{"formula": "ZrMoPd6", "sg": "P63/mmc, no. 194", "case": "metal: Mg, role: anode", "xc": "r²SCAN", "mean discharge potential against magnesium with a lower cut-off of 0.05 V [V]": 0.22, "magnesium storage capacity with a lower cutoff voltage of 0.05 V [mAh/g]": 914, "volumetric change when discharged against magnesium to a 0.05 V cut-off [%]": 233}